Calculated properties

r2SCAN run on LiYPt2Ge2 [P-3m1, no. 164] finished: spectral reflectance R(λ) at 450 nm = 37 %, spectral reflectance R(λ) at 550 nm = 53 %, spectral reflectance R(λ) at 633 nm = 65 %, spectral reflectance R(λ) at 650 nm = 66 %
r²SCAN+rVV10 run on YSc6Te8 [Fm-3m, no. 225] finished: spectral reflectance R(λ) at 450 nm = 30 %, spectral reflectance R(λ) at 550 nm = 26 %, spectral reflectance R(λ) at 633 nm = 22 %, spectral reflectance R(λ) at 650 nm = 21 %
r2SCAN run on Y2AgZn4Al3 [P-4m2, no. 115] finished: spectral reflectance R(λ) at 450 nm = 51 %, spectral reflectance R(λ) at 550 nm = 52 %, spectral reflectance R(λ) at 633 nm = 52 %, spectral reflectance R(λ) at 650 nm = 52 %
r²SCAN+rVV10 run on Y3BiTe2 [Immm, no. 71] finished: spectral reflectance R(λ) at 450 nm = 30 %, spectral reflectance R(λ) at 550 nm = 26 %, spectral reflectance R(λ) at 633 nm = 22 %, spectral reflectance R(λ) at 650 nm = 21 %